First-principles data

When AgAu₄In (space group C2/m) is calculated with r²SCAN, the bare conduction-electron plasma energy Ep is 8.03 eV, the lowest unscreened intraband plasma energy over electric-field directions is 7.66 eV, the −Re(ε)/Im(ε) at a wavelength of 633 nm is 1.8, the solar absorptance at zero transmittance is 19 %, the VLT (10 nm film) is 38 % and the spectral width of the hyperbolic regime is 0.00 eV.
When Sn₆As₂TeS₃ (space group C2/m) is calculated with r2SCAN+rVV10, the bare conduction-electron plasma energy Ep is 3.23 eV, the lowest unscreened intraband plasma energy over electric-field directions is 2.64 eV, the lowest plasmon energy is 16.11 eV, the solar absorptance at zero transmittance is 44 %, the VLT (10 nm film) is 16 % and the spectral width of the hyperbolic regime is 0.00 eV.